Simulation summary

Within hybrid DFT (HSE06), BeTl2GeTe4 [Fmm2] (remark: doubtful: it includes the strain energy of another functional's geometry) is found to have a ΔH_f of -0.3 eV atom⁻¹. Within hybrid DFT (HSE06), BaLaTi2S5 [P4/mmm] (remark: doubtful: it includes the strain energy of another functional's geometry) is found to have a ΔH_f of -1.9 eV atom⁻¹. Within DFT (PBEsol), Ag3AlF8 [C222] is found to have a ΔH_f of -1.8 eV atom⁻¹. Hg4SSe2Te [I-42m] was studied in optB88-vdW (remark: doubtful: it includes the strain energy of another functional's geometry), where its ΔH_f equals -0.1 eV atom⁻¹.